Computed values

formula & space group & system & theory & volume V calculated within the local density approximation (LDA) [Å^3/atom] & LDA formation energy [eV atom⁻¹] & largest magnetic moment on any atom from DFT-LDA [μB] \\
\hline
LaCo5Ge3 & Cmcm & compare: mixture & LDA & 13.91 & -0.411 & 0.45 \\